First-principles data

When a neutral phosphorus antisite on the gallium site (site 3 of 5) in AlGa5PSb5 in P1 (24-atom supercell, referenced to the pure elements) is calculated with HSE06 (remark: doubtful: it includes the strain energy of another functional's geometry), the defect formation energy is 2.25 eV.

We ran r2SCAN on the ZrHf2Sc8 (110) surface in P-1 (thickness t = 8.6 Å) and found that its E_surf is 1.56 J/m^2.

When a neutral tantalum monovacancy in ditantalum pentoxide (Ta2O5) in Cmcm (calculated in a cell of 42 atoms) is calculated with r2SCAN, the computed widest band gap in the vicinity of the Fermi level is 1.839 eV and the computed highest occupied to lowest unoccupied eigenvalue gap is 1.034 eV. As measured, undoped Ta2O5 (phase not stated) has a band gap of 3.9 eV.

When cobalt-site iron in Zn3Co2Hf3 in P31m (1/6 substitution) is calculated with r2SCAN, the energy of substitution is 0.79 eV.

We ran HSE06 on rhodium-site iridium in RhMnSi in Pnma (1/8 substitution) and found that its energy of substitution is 0.16 eV.

We ran PBEsol on Mg substituting for Al (site 3 of 3) in In2Ga2Al3N7 in Cm (1 in 6) (remark: doubtful: the moment doesn't fit the electron count, so bands are partly filled on this k-mesh) and found that its net spin magnetic moment per cell is 0.592 μ_B and its maximum spin magnetic moment on a single atom is 0.091 μ_B.

When a neutral sulfur antisite on the niobium site (13-fold site) in Nb5S2 in P-1 (28-atom host supercell, Nb-rich regime) is calculated with AM05 (remark: doubtful: it includes the strain energy of another functional's geometry), the defect formation energy is 2.44 eV.

We ran evGW0@r2SCAN on a neutral arsenic monovacancy in Al5P3As2 in C2 (calculated in a cell of 30 atoms) (remark: doubtful) and found that its computed widest band gap in the vicinity of the Fermi level is 0.986 eV.